DFT results

Crystal & Symmetry & Case & Method & Result \\
\hline
ScCsSe₂ & No. 166 & - & hybrid DFT (HSE06) & calculated bandgap 2.22 eV \\
Sc₂Fe₂CSn₂ & No. 12 & no spin & MVS & electronic density of states near the Fermi level (within about 0.4 eV) 0.759 states/eV per atom \\
CsKI₂O₆ & No. 6 & - & hybrid DFT (HSE06) & threshold energy for strong absorption (10 per micrometer) 4.814 eV; reflectance at 589 nm 8.221 %; refractive index at 589 nm 1.804; k (589 nm) 0.000; refractive index at 193 nm 1.960; k (193 nm) 0.635 \\
Sc₃GaAl₂N₆ & No. 8 & -1.6% uniaxial strain along [001] & BLYP & effective mass of electrons 0.82 m_0 \\